First-principles data

With r2SCAN meta-GGA, we obtain for an O atom (bonded to 2 In and 1 Ga; 2.79 Å from the defect) at an O vacancy holding two H (charge 0; as two H on metals; the missing O was bonded to 2 In and 1 Zn; nearest metals In at 2.1 Å, In at 2.5 Å, Zn at 2.5 Å, Zn at 2.6 Å and Zn at 3.7 Å) in amorphous InGaZnO4 of low density (4.75 g/cm³) (remark: not checked against measurements; a learned potential made the glass; with the core hole its sign may differ) an O 1s BE shift (initial state only) vs. mean O BE of the defect-free film of 0.40 eV and an O 1s binding energy shift in the initial-state approximation, relative to the same atom without the defect of -0.06 eV.